formula; space group; system; functional; result; experiment
KSrSb; Pnma; -; PBE; "volumetric mass density 3.38 g/cm^3; atomization energy per atom 2.53 eV atom⁻¹"; -
K6 Po2 Te1; I4/mmm; -; r2SCAN+rVV10; "volumetric mass density 3.09 g/cm^3; ΔE vs. competing phases 4 meV/atom; atomization energy per atom 2.55 eV atom⁻¹"; -
Nb7 Se1 Ti2; C2/m; -; r2SCAN; "volumetric mass density 7.61 g/cm^3; ΔE vs. competing phases 51 meV/atom; atomization energy per atom 5.92 eV atom⁻¹; electronic DOS g(EF) 1.05 per eV per atom"; -
K3 O4 P1; Pmn2_1; -; PBE; "volumetric mass density 2.27 g/cm^3; ΔE vs. competing phases 44 meV/atom; atomization energy per atom 4.46 eV atom⁻¹"; K3 O4 P1 (orthorhombic, Pnma): density 2.564 g/cm³ (290 K, listed as specific gravity)
Ge1 Zr2; I4/mcm; -; r2SCAN; "volumetric mass density 7.05 g/cm^3; ΔE vs. competing phases -25 meV/atom; atomization energy per atom 5.89 eV atom⁻¹; electronic DOS g(EF) 0.45 per eV per atom"; -
As6 La9 Ni2 Sb3; P-3m1; -; r2SCAN; "volumetric mass density 6.36 g/cm^3; ΔE vs. competing phases 24 meV/atom; atomization energy per atom 5.02 eV atom⁻¹; electronic DOS g(EF) 0.19 per eV per atom"; -
Bi1 Ni3 Pb1 S2; R-3m; -; r2SCAN; "volumetric mass density 8.81 g/cm^3; atomization energy per atom 3.89 eV atom⁻¹; electronic DOS g(EF) 0.27 per eV per atom"; -
K2VAs2; Ibam; -; r2SCAN; "volumetric mass density 3.09 g/cm^3; ΔE vs. competing phases -77 meV/atom; atomization energy per atom 3.10 eV atom⁻¹"; -
ThFe2Si2; I4/mmm; no spin; r2SCAN; "volumetric mass density 8.54 g/cm^3; atomization energy per atom 5.43 eV atom⁻¹; electronic DOS g(EF) 0.65 per eV per atom"; -
Cd1 Co3 N1; Pm-3m; -; r2SCAN; "volumetric mass density 9.02 g/cm^3; ΔE vs. competing phases 77 meV/atom; atomization energy per atom 3.93 eV atom⁻¹; electronic DOS g(EF) 0.55 per eV per atom"; -
C1 Nb1 Ta1; P2_13; -; PBE; "volumetric mass density 11.55 g/cm^3; ΔE vs. competing phases 264 meV/atom; atomization energy per atom 7.96 eV atom⁻¹; electronic DOS g(EF) 0.27 per eV per atom"; -
As1 I1 Li4; I4_1/amd; spin polarisation off; r2SCAN; "volumetric mass density 2.96 g/cm^3; atomization energy per atom 2.71 eV atom⁻¹"; -
Ba3 In1 O1; Pm-3m; -; r2SCAN+rVV10; "volumetric mass density 5.49 g/cm^3; atomization energy per atom 3.87 eV atom⁻¹; electronic DOS g(EF) 0.694 per eV per atom"; -
Co2 Ni1; Pnma; -; r2SCAN; "volumetric mass density 9.15 g/cm^3; ΔE vs. competing phases 20 meV/atom; atomization energy per atom 4.70 eV atom⁻¹; electronic DOS g(EF) 0.84 per eV per atom"; -
Mn2AsP; P-6m2; -; r2SCAN; "volumetric mass density 5.74 g/cm^3; ΔE vs. competing phases 17 meV/atom; atomization energy per atom 3.66 eV atom⁻¹; electronic DOS g(EF) 0.44 per eV per atom"; -
Li1 Ni2 Si2; Pbcm; -; r2SCAN; "volumetric mass density 4.99 g/cm^3; ΔE vs. competing phases -22 meV/atom; atomization energy per atom 4.51 eV atom⁻¹; electronic DOS g(EF) 0.30 per eV per atom"; -